DFT results

BaCu2Al (R-3m), +1.5% uniaxial strain along [0001] by DFT-r2SCAN => V/N 23 Å3/atom
B5As2P3 (No. 160) by DFT-r2SCAN => V/N 12 Å3/atom